ZrCuSi2 (P4/nmm, #129) was studied in rev-vdW-DF2, where its near-Fermi-level density of states (DOS, window half-width ≈ 0.2 eV) equals 0.429 states/eV per atom.
Y5ScGa2O2 (Amm2, #38) was studied in HSEsol+SOC, where its calculated E_gap equals 0.00 eV.
Within optB86b-vdW, a substitutional bismuth impurity at the arsenic site in GeAs2Te4 (R-3m, #166) (7.14% Bi doping) (remark: doubtful: a reported test of magnetic order or of stability may not show what is said of it) is found to have a calculated largest energy gap near the Fermi level of 0.358 eV and a calculated HOMO-LUMO gap of 0.358 eV.
Within HSE06 hybrid DFT, a neutral yttrium vacancy defect in YZnSbO (P4/nmm, #129) (32-atom host supercell) is found to have a calculated largest energy gap near the Fermi level of 0.874 eV and a calculated HOMO-LUMO gap of 0.000 eV.
A substitutional phosphorus impurity at the fluorine site in Sr5Pb3F (Fmmm, #69) (1 out of 4) was studied in DFT (PBEsol) (remark: doubtful: a label or description may not fit the structure that was computed), where its near-Fermi-level density of states (DOS, window half-width ≈ 0.4 eV) equals 0.543 states/eV per atom.
Within WC, CsK3V4N8 (P-4m2, #115) is found to have an average electron effective mass of 0.20 m_0.
Within PET-OMat-S (machine-learned potential), a substitutional palladium impurity at the tin site in Ti2Sn (P6_3/mmc, #194) (1 out of 12) is found to have a ΔE_sub of 0.14 eV.
Within MACE-MPA-0 (machine-learned potential), CoNiV4Se8 (P-1, #2) is found to have a volume of 17.5 Å3/atom.
The (001) surface plane of Mg2YGa4 (C2/c, #15) (film thickness 5.7 Å) was studied in HSE06 hybrid DFT, where its calculated E_gap equals 0.00 eV.
Cs2TaBr6 (P-3m1, #164) was studied in HSE06 hybrid DFT, where its near-Fermi-level density of states (DOS, window half-width ≈ 0.2 eV) equals 0.888 states/eV per atom.
Within GW (G0W0 from PBEsol), a substitutional niobium impurity at the vanadium site in ScAgV2O7 (C2, #5) (1 out of 6) is found to have a calculated largest energy gap near the Fermi level of 4.382 eV and a calculated HOMO-LUMO gap of 4.382 eV.
Within r2SCAN meta-GGA, SrVZnF6 (P312) is found to have an average electron effective mass of 0.57 m_0.
Within r2SCAN+D3(BJ), HfZrVSe6 (R3, #146) is found to have a volumetric mass density of 6.253 g cm⁻³, an average nearest-neighbor distance ⟨d_NN⟩ of 2.576 Å, a lattice constant a of 6.332 Å, a lattice parameter c of 18.23 Å, a mean bond length at the Zr site for 6-fold coordination of 2.669 Å and a mean bond length at the Hf site for 6-fold coordination of 2.643 Å.
The (100) surface of MgZn2O3 (Pmn21) (9.7 Å film) was studied in DFT-LDA, where its electron affinity χ equals 4.31 eV.
The (010) surface of Mn3ReO6 (P21/c) (7.8 Å film) was studied in r2SCAN meta-GGA (remark: not the ground state; doubtful), where its average nearest-neighbor distance ⟨d_NN⟩ equals 1.913 Å, its film thickness measured between the outermost atomic centers equals 8.215 Å and its minimum atomic pair distance r_min equals 1.773 Å.
A neutral cesium vacancy defect in CsCO3 (R-3c, #167) (40-atom host supercell) was studied in r2SCAN meta-GGA (remark: doubtful: the moment doesn't fit the electron count, so bands are partly filled on this k-mesh), where its calculated largest energy gap near the Fermi level equals 1.378 eV and its calculated HOMO-LUMO gap equals 0.000 eV.